{"formula": "r-BN", "sg": "R3m, rhombohedral", "case": "2 GPa", "xc": "PBEsol on HSE06 bands + spin-orbit coupling", "μ_n (directional avg., T = 300 K) [cm² V⁻¹ s⁻¹]": 287.2, "electron mobility perpendicular to the c axis at 300 K [cm² V⁻¹ s⁻¹]": 337.4, "mobility of electrons parallel to the c axis at T = 300 K [cm² V⁻¹ s⁻¹]": 186.7, "300 K hole mobility μ_p, avg. over crystal directions [cm² V⁻¹ s⁻¹]": 139.4, "mobility of holes parallel to the basal plane at T = 300 K [cm² V⁻¹ s⁻¹]": 191.4, "μ_h along c at 300 K [cm² V⁻¹ s⁻¹]": 35.49, "measured": "BN (cubic, F-43m): hole mobility = 500 cm²/(V s) (300 K, p-type, acceptor concentration 5e18 cm-3); BN (cubic, F-43m) at ambient pressure: electron mobility = 200 cm²/(V s) (300 K), hole mobility = 500 cm²/(V s) (300 K)"}
{"formula": "monoclinic NbNi2", "sg": "C2/m, monoclinic", "xc": "PBEsol+DMFT", "largest local d moment surviving at long times in the paramagnet [μ_B]": 0.115, "max. d-shell μ_inst [μ_B]": 1.746, "quasiparticle mass renormalization": 1.297}
{"formula": "Sr2PtSe", "sg": "R-3m", "xc": "PET-OMat-S+D3(BJ) (machine-learned potential)", "remark": "without LO-TO splitting", "maximum zone-center phonon frequency (no LO-TO splitting) [cm-1]": 167}
{"formula": "trigonal HIrS2", "sg": "P3m1, trigonal", "xc": "PBEsol", "theoretical smallest direct gap [eV]": 1.567}
{"formula": "RbSnBr3", "sg": "R-3c", "xc": "PBEsol", "enthalpy of formation [eV/atom]": -1.31}
{"formula": "Ag2In", "sg": "Cmcm", "case": "+1.5% biaxial strain in the (001) plane", "xc": "WC", "DOS within ~0.2 eV of E_F [states/eV per atom]": 0.269}
{"formula": "RuCuGaAl", "sg": "F-43m", "xc": "r²SCAN+D3(BJ)-ATM", "DOS within ~0.2 eV of E_F [states/eV per atom]": 0.410, "mean Fermi speed [10⁵ m/s]": 6.860}
{"formula": "trigonal SrZn2F6", "sg": "P-31m, trigonal", "xc": "PBEsol", "stiffness matrix element C33 [GPa]": 84.16, "stiffness matrix element C44 [GPa]": 36.35, "ν_H": 0.342, "isotropic aggregate V_P [km s⁻¹]": 4.962, "transverse sound velocity v_t of the polycrystalline aggregate [km s⁻¹]": 2.433, "elastic Debye temperature θ_D [K]": 336.7}
{"formula": "monoclinic CdN6", "sg": "C2, monoclinic", "xc": "HSE06", "theoretical smallest direct gap [eV]": 3.480}
{"formula": "tetragonal Ta2RuNiSn2", "sg": "I-42d, tetragonal", "xc": "MACE-MPA-0 (machine-learned potential)", "volume per atom [Å³ per atom]": 18.8}
{"formula": "rhombohedral GeSi8C", "sg": "R3m, rhombohedral", "xc": "r2SCAN", "lattice constant a [angstrom]": 3.728, "length of lattice vector c [angstrom]": 45.93, "theoretical density [g/cm^3]": 2.787, "mean nearest-neighbour distance [angstrom]": 2.225, "distance from carbon to the closest atom in its first coordination shell [angstrom]": 1.912, "longest C–neighbour distance in the first coordination sphere [angstrom]": 1.912}
{"formula": "cubic ordered AgI0.75Cl0.25", "sg": "Pm-3m, cubic", "xc": "r2SCAN", "volume per atom [Å³ per atom]": 27.1}
{"formula": "rhombohedral CaAgSeCl", "sg": "R-3m, rhombohedral", "case": "+1.5% equibiaxial strain in (0001)", "xc": "rVV10", "energy relative to the unstrained structure [meV per atom]": 1.555, "average in-plane stress (tensile positive) [GPa]": 0.638}
{"formula": "cubic Pd2AgSn", "sg": "Fm-3m, cubic", "xc": "r²SCAN+SOC", "DOS within ~0.2 eV of E_F [states/eV per atom]": 0.367}
{"formula": "TaMoRu3Ag3", "sg": "P-6m2", "xc": "OFR2", "volume per atom [Å³ per atom]": 15.1}
{"formula": "monoclinic Cd2HgZnSe4", "sg": "Cm, monoclinic", "case": "+1.6% biaxial strain parallel to (001), zero out-of-plane strain", "xc": "PET-OMat-S (machine-learned potential)", "remark": "without LO-TO splitting", "maximum zone-center phonon frequency (no LO-TO splitting) [cm-1]": 179}